Computed values

* orthorhombic Zr-Pd-Au-Al compound Zr3PdAu5Al3 (Imm2, orthorhombic): PET-OMAD-S (machine-learned potential) (remark: doubtful: the cell and its end members may not have kept one structure) energy of mixing from ZrAu2Al and ZrPd2Al in the Fm-3m structure -4.047 meV/atom